An O atom (bonded to 1 In, 1 Ga and 2 Zn; 3.35 Å from the defect) at an O vacancy holding one H (charge -1; as H on metal; the missing O was bonded to 1 In, 1 Ga and 1 Zn; nearest metals Ga at 1.8 Å, Zn at 2.1 Å, In at 2.6 Å, Zn at 2.7 Å and Zn at 3.3 Å) in amorphous-phase InGaZnO4 was studied in r2SCAN meta-GGA (remark: such values missed their lab check; a learned potential made the glass; it may ionize in a larger cell; metals trap two of the electrons, and in HSE06 such forms are almost never as stable as charge +1; includes a lasting rearrangement of the glass), where its ¹⁷O QCC (C_Q) equals 2.21 MHz and its quadrupolar asymmetry parameter η_Q equals 0.81.